Simulation summary

[transition-state theory with Eckart tunneling on ωB97M-V//ωB97X-D3(BJ)] gas-phase reaction HfCp2Cl2 + cyclo[NHSiH2NHSiH2] → Hf(cyclo[NSiH2NHSiH2])Cp2Cl + HCl, second reactant: a molecular model of a silazane ring of two Si; surface modeled: silicon nitride (remark: not checked against measurements; a structure keeps a stray imaginary mode): log10 of the rate constant in cm³ molecule⁻¹ s⁻¹ (100 °C, high-pressure limit) = -20.5, log10 of the rate constant in cm³ molecule⁻¹ s⁻¹ (200 °C, high-pressure limit) = -19.3, log10 of the rate constant in cm³ molecule⁻¹ s⁻¹ (300 °C, high-pressure limit) = -18.6, log10 of the rate constant in cm³ molecule⁻¹ s⁻¹ (400 °C, high-pressure limit) = -18.2
[LAK on r²SCAN geometries] amorphous indium-zinc oxide (1:1 In:Zn), O atom (bonded to 2 In and 1 Zn; to 3 In and 1 Zn without the defect; 3.39 Å from the defect) at an O vacancy (charge 0; the missing O was bonded to 3 In and 1 Zn; nearest metals Zn at 1.8 Å, In at 2.0 Å, In at 2.5 Å, In at 2.7 Å and Zn at 2.8 Å) (remark: such values missed their lab check; a learned potential made the glass): quadrupole coupling C_Q of ¹⁷O = 2.97 MHz
[r2SCAN] bixbyite In2O3 in Ia-3, Se on O's site, neutral: on-site force constant of Se (softest direction) = 8.8 eV/Å², on-site force constant of Se (intermediate direction) = 11.2 eV/Å², on-site force constant of Se (stiffest direction) = 24.6 eV/Å²
[r²SCAN+rVV10] amorphous SiO2 with 4.1 OH groups/nm², N atom (in a molecule with no bond to the surface; bonded to N and C; accepting an H bond from O) of intact adsorbed benzotriazole, surface concentration Γ = 0.69 nm⁻² (remark: one small patch, and a learned potential made the glass; the surface is metastable, as it has a lower form): bond length N-N = 1.30 Å, bond length N-C = 1.37 Å, hydrogen-bond length from H to its acceptor (accepted from O) = 1.69 Å, height above the adsorbate-free surface's top heavy atom = 0.2 Å
[r²SCAN+rVV10] Si42C10O64 model of amorphous silicon oxycarbide containing 9 at.% carbon and no hydrogen, reaction Si-O + H2O → Si-OH + H-O of one molecule with one Si-O bond, at one 1.68 Å bond picked for a low transition state and for a low product, with the attacked Si bonded to 3 O and 1 C, and the leaving O to 2 Si at an angle of 125° to the bond, at the transition state (remark: the glass is a bond-switching model): imaginary wavenumber with the rest of the glass held still = 465 cm-1, distance from the attacked Si to the leaving O = 2.08 Å, distance from the attacked Si to the molecule's O = 1.78 Å, distance from the molecule's O to the transferred H = 1.09 Å, distance from the leaving O to the transferred H = 1.35 Å
[HSE06] an O vacancy near the interface of HfO2/SiO2 on Si(001), 2.6 Å into the amorphous SiO2 from interface 1, the upper (001) face of Si against SiO2, total charge 0, reaction: among the atoms of Si-Si + HF, a step that breaks F-H and forms Hf-O, O-Hf, Si-H and Si-F (remark: one path at one site in one model; the reactants have a lower arrangement; not checked against measurements): energy of the initial state relative to the neutral site alone and HF in the gas = 0.47 eV
[PBEsol] cubic metallic rhodium in Fm-3m, no. 225, Hf_Rh defect (remark: this method missed its lab check): change in formation energy at a hydrostatic volume change of -1.5% = 155 meV, change in formation energy at a hydrostatic volume change of +1.5% = -150 meV, change in formation energy at -2% biaxial strain in the (111) plane = 309 meV, change in formation energy at +2% biaxial strain in the (111) plane = -289 meV, change in formation energy at -1% strain under uniaxial stress along [100] = 38 meV, change in formation energy at +1% strain under uniaxial stress along [100] = -41 meV
[HSE06 on r²SCAN geometries] amorphous Ga2O3, O vacancy (charge +1; the missing O was bonded to 3 Ga; nearest metals Ga at 1.8 Å, Ga at 1.8 Å, Ga at 1.9 Å, Ga at 3.4 Å and Ga at 3.5 Å) (remark: not checked against measurements; a learned potential made the glass; this form is never the stable one in HSE06): standard deviation of the whole ESR pattern from In, Ga and H hyperfine splittings = 102.5 mT, standard deviation of the whole ESR pattern from In, Ga and H hyperfine splittings (without the nucleus that adds most) = 2.9 mT, participation ratio of the spin (as a share of a cell of about 180 atoms) = 0.028
[HSE06 on r²SCAN+rVV10 geometries] polar orthorhombic (Pca21) HfO2 with Al on 6.25% of the cation sites and compensating vacancies on 1.56% of the O sites, (111) film at +2% biaxial strain, one quasi-random Hf30Al2O63 cell, lowest unconstrained path found for polarization reversal in 32 formula units (remark: not checked against measurements): switching barrier = 35.5 meV per formula unit
[LDA] Gd/Ta co-doped tetragonal Hf0.5Zr0.5O2 (P42/nmc) with 6.25% Gd and 6.25% Ta on the cation sites, fully relaxed Hf14Zr14Gd2Ta2O64 supercell, one special quasi-random structure (remark: not checked against measurements): mean optical permittivity = 5.41
[r2SCAN] low-density a-InGaZnO4 model with ρ = 4.75 g·cm⁻³, 10 non-hydroxyl O atoms (those within 4 Å of the defect) at interstitial H (charge -1; as a hydroxyl; nearest metals Zn at 2.6 Å, In at 2.7 Å, Ga at 2.7 Å, Zn at 2.8 Å and Ga at 2.9 Å) (remark: not checked against measurements; a learned potential made the glass; metals trap two of the electrons, and in HSE06 such forms are almost never as stable as charge +1; includes a lasting rearrangement of the glass; without the cell's charged background, about 0.2 eV higher per unit of positive charge): mean initial-state O 1s binding-energy shift (relative to the same atoms without the defect) = -0.35 eV
[RPBE] diffusion of the Al self-interstitial along the Σ11 (113)[1-10] symmetric tilt grain boundary in L12 Al3Sc (remark: not checked against measurements): migration barrier (along [1-10]) = 0.74 eV, migration barrier (along [33-2]) = 0.78 eV, migration barrier in the easiest direction minus the bulk's = 0.68 eV, migration barrier in the easiest direction minus the bulk's, plus the segregation energy = -0.79 eV
[rev-vdW-DF2] splitting of chemisorbed CH2NCH2 into adsorbed CH2NCH and a hydrogen adatom on Si-terminated WSi2(112) with the tetragonal structure (remark: this method missed its lab check): activation barrier from the adsorbed reactant = 1.15 eV
[transition-state theory on rev-vdW-DF2//r²SCAN+rVV10] bare W(110), reaction [CH3S]* + Hf(NMe2)4 → NMe2* + [CH3S]Hf(NMe2)3 (Hf(NMe2)4 = tetrakis(dimethylamido)hafnium) at a full inhibitor layer of methanethiol (bound by MeSH → CH3S* + ½ H2; 8.1 per nm²), 1.48 nm² cell, gas at 10 Pa (remark: not checked against measurements; from a constrained structure, not a true saddle; with estimated vibrations): log10 of the rate constant of the reaction from the adsorbed state in s⁻¹ (250 °C) = -42.2
[r2SCAN] Si substituting for Ru at the coincidence interface of RuAl(110) with Si-terminated 3C-SiC(111), ground-state solute site, one solute per 1.64 nm² of interface, lattice-matched at 13:20 surface cells with a 16.1° twist, SiC strained by 0.8% and -1.3% (remark: an idealized interface, with no sites tried inside the SiC; the host has moments that may be an artifact): shortest Si-Al distance from the solute = 2.52 Å, shortest Si-Ru distance from the solute = 2.52 Å, shortest Si-Si distance from the solute = 2.78 Å, shortest Si-C distance from the solute = 3.46 Å, Bader charge of the Si solute = -0.61 e, Hirshfeld magnetic moment of the Si solute = 0.00 μB
[ωB97M(2) with measured sublimation enthalpies] reaction Ir(C2H4)2(acac)(g) + 16 H2O(g) → Ir(s) + 9 CO2(g) + 47/2 H2(g), acac: acetylacetonate (remark: the same calculation in ωB97M-V missed its lab check): reaction enthalpy at 298 K = 6.40 eV